diamond cubic Si [Fd-3m], Au on Si's site next to Sb on Si's site, charge 0, spin 1, about C3v symmetry, nucleus: Si with 4 Si at 2.36 Å, 7.69 Å from the atom with the most spin, mean of 6 alike / r²SCAN on HSE06 geometries (remark: the ground state is unsure) / atomic spin population (Voronoi partitioning) 0.015 electrons
bare Mo(110) slab, Si atom (bonded to 2 H and 2 N, and to 2 Mo of the surface) of intact adsorbed SiH2(NMe2)2, adsorbed at a surface density of 0.89 × 10¹⁴ per cm² / RPBE ΔSCF on r²SCAN+rVV10 geometries (remark: its lab check passed, but had no case like this) / Si 2p3/2 BE (vs. E_F, one-point calibration to experiment) 100.57 eV